Calculated properties

Task: estimate the r2SCAN ΔSCF on r2SCAN+rVV10 geometries result for a surface Cu atom (bonded to H and 9 Cu, and to Si of the adsorbate; 0.1 Å above the adsorbate-free surface's top heavy atom; one of 4 alike) beside intact adsorbed trisilylamine on bare Cu(111) (coverage 1.14 per nm²) (remark: its lab check passed, but had no case like this).
Answer: Cu 2p3/2 core-electron binding energy (CEBE) from EF on a scale anchored to one measured line 933.31 eV, Cu 2p3/2 BE shift from the substrate signal 0.51 eV, initial-state contribution to the Cu 2p3/2 core-level shift relative to the substrate peak 0.68 eV and Cu 2p3/2 final-state shift vs. the substrate line -0.17 eV